{"formula": "orthorhombic BiBa2As2", "sg": "Cmmm", "xc": "r²SCAN+rVV10", "ε′(633 nm)": 6.0, "imaginary part of the dielectric function at 633 nm": 14}
{"formula": "Fe2Rh3Cu", "sg": "P4/mmm", "xc": "r2SCAN", "ε′(633 nm)": 0.02, "imaginary part of the dielectric function at 633 nm": 33}
{"formula": "ScZn2In", "sg": "Cmcm", "xc": "r2SCAN", "ε′(633 nm)": -2.7, "imaginary part of the dielectric function at 633 nm": 22}
{"formula": "orthorhombic Al2Au3Sr3", "sg": "Cmcm", "xc": "r2SCAN", "ε′(633 nm)": -8.3, "imaginary part of the dielectric function at 633 nm": 15}
{"formula": "Rh3Cu", "sg": "C2/m", "xc": "r2SCAN", "ε′(633 nm)": -31, "imaginary part of the dielectric function at 633 nm": 30}
{"formula": "tetragonal Sn4In15Mg", "sg": "P4/mmm", "xc": "r2SCAN", "ε′(633 nm)": -41, "imaginary part of the dielectric function at 633 nm": 19}
{"formula": "trigonal Pt2AcLiSi2", "sg": "P-3m1", "xc": "r2SCAN", "ε′(633 nm)": 0.62, "imaginary part of the dielectric function at 633 nm": 14}
{"formula": "tetragonal Ga9InMg2", "sg": "P4/mmm", "xc": "r2SCAN", "ε′(633 nm)": -52, "imaginary part of the dielectric function at 633 nm": 22}
{"formula": "ErRhSi", "sg": "Pnma", "xc": "r2SCAN", "ε′(633 nm)": 5.5, "imaginary part of the dielectric function at 633 nm": 13}
{"formula": "hexagonal V2TiB6", "sg": "P6/mmm", "xc": "r2SCAN", "ε′(633 nm)": 0.35, "imaginary part of the dielectric function at 633 nm": 18}
{"formula": "Sc4Al3Sn", "sg": "Pmm2", "xc": "r2SCAN", "ε′(633 nm)": 0.59, "imaginary part of the dielectric function at 633 nm": 14}
{"formula": "orthorhombic NiNb3", "sg": "Cmmm", "xc": "r2SCAN", "ε′(633 nm)": -15, "imaginary part of the dielectric function at 633 nm": 26}
{"formula": "tetragonal Au2Nb3", "sg": "I4/mmm", "xc": "r2SCAN", "ε′(633 nm)": -10, "imaginary part of the dielectric function at 633 nm": 26}
{"formula": "tetragonal AgPdTi4", "sg": "P4/mmm", "xc": "r2SCAN", "ε′(633 nm)": -0.83, "imaginary part of the dielectric function at 633 nm": 31}
{"formula": "orthorhombic Th3LaN4", "sg": "Cmmm", "xc": "r2SCAN", "ε′(633 nm)": -2.3, "imaginary part of the dielectric function at 633 nm": 1.6}
{"formula": "SrCa3Zn8", "sg": "R3m", "xc": "r2SCAN", "ε′(633 nm)": -16, "imaginary part of the dielectric function at 633 nm": 8.0}